Simulation summary

## hafnium nitride in Fm3̄m, Mo diffusion via vacancies, on the Hf sublattice, in a pair with one Hf vacancy
HSE06 on r2SCAN geometries results
remark: not checked against measurements; a hybrid on so coarse a k-mesh is unreliable in a metal; activation energies built on it missed their lab check
activation energy for migration in three dimensions: 4.16 eV
highest transition-state energy among the impurity hops, referenced to the ground-state impurity–vacancy complex: 4.16 eV